First-principles data

C10H10Br4N2Zn (P21/c), on the lattice of C10H10Cl4N2Zn by r²SCAN+D3(BJ)-ATM → electron band mass 3.48 m0
Li2Ta2SeO3 (P3m1) by GGA-PBEsol (remark: doubtful) → electron band mass 0.54 m0
MgHgZn3S5 (Imm2) by r²SCAN → electron band mass 0.21 m0
Pb2SnZnS4 (Pm), at 2 gigapascals by DFT-LDA → electron band mass 0.45 m0
BeZnSi2As4 (I-42m) by DFT-LDA → electron band mass 0.16 m0
NaLaHf2O6 (P4/mmm) by GGA-PBEsol (remark: doubtful) → electron band mass 0.58 m0
C6F4I2 (P21/c), -1% equibiaxial strain in (001) by r²SCAN+D3(BJ) → electron band mass 0.78 m0
alpha-nitrogen (N) by DFT-LDA → electron band mass 1.26 m0